DFT results

rhombohedral cobalt(II) iodide [R-3m] / rev-vdW-DF2 / net spin moment 0.3 μB/atom
cubic Ba2 O6 Pb1 Ti1 [Fm-3m] / DFT (PBEsol) / wavenumber of the lowest-lying optical phonon at the Brillouin zone centre (negative if imaginary) -27.46 cm-1
LiAgTa2O6 [R3] / HSE06@PBE / theoretical band gap 4.2 eV
orthorhombic tin(II) bromide [Pnma], (001) in-plane biaxial strain of -3.6% / rev-vdW-DF2 / strain-induced change in total energy 6.398 meV atom⁻¹ / average in-plane normal stress (+ tensile, − compressive) -0.858 GPa / harmonic mean of the directional hole effective masses 0.889 m_0
rhombohedral BiAlO3 [R3c], +1% biaxial strain in the (0001) plane / PBE0@PBE / theoretical band gap 4.9 eV
AuO2F6 [P-1], at 2 GPa / r2SCAN+D3(BJ) / ρ_calc 5.393 g/cc / average nearest-neighbor distance 1.749 Å / shortest O–neighbor distance in the first coordination shell 1.164 Å / distance from O to its farthest first-shell neighbor 1.164 Å / change in cell volume -6.299 %
cubic Mn3 N1 Sn1 [Pm-3m] / DFT (PBE) / E_f -0.2 eV per atom
rhombohedral Al1 O6 Sc3 [R3] / BLYP (remark: doubtful) / me* 2.79 m_0